DFT results

HISS predicts that the (110) surface of FeCo4Ge [C2/m] (12.6 Å film) (remark: doubtful: it includes the strain energy of another functional's geometry) has an E_surf of 1.43 J/m². r2SCAN+SOC gives a (001)-oriented orthorhombic TaVSi surface [No. 62] (film 11.8 angstroms in thickness) an electron work function of 4.40 eV. r2SCAN+rVV10 predicts that monoclinic Hf3Zr2S5Se5 [No. 8] (remark: doubtful: it includes the strain energy of another functional's geometry) has a ΔHf of -1.72 eV/atom. r²SCAN predicts that neutral Sr on the Rh site (SrRh) (site 3 of 3) in tetragonal Sr2Rh4NiSb3 [No. 115] (cell size N_atoms = 30) has an average DOS within approximately ±0.4 eV of the Fermi level of 0.689 states/eV per atom, a spin polarization near EF of -12.25 % and a maximum site-projected spin moment of 0.399 Bohr magnetons. r2SCAN+SOC predicts that vanadium replacing Mo in orthorhombic Ta3MoAsP3 [No. 38] (25% V-doped) has an average DOS within approximately ±0.4 eV of the Fermi level of 0.305 states/eV per atom. GGA-PBEsol gives a (11-20)-oriented rhombohedral Mg2LaAu4Zn surface [No. 166] (film 6.8 angstroms in thickness) an average DOS within approximately ±0.2 eV of the Fermi level of 0.607 states/eV per atom. N12-SX predicts that Sr2CaAu [Pnma] has a theoretical bandgap of 0.00 eV. HISS predicts that Sn replacing Sb (SnSb) in orthorhombic Hf5Ga2Sb [No. 69] (1 out of 4) has an average DOS within approximately ±0.4 eV of the Fermi level of 0.750 states/eV per atom.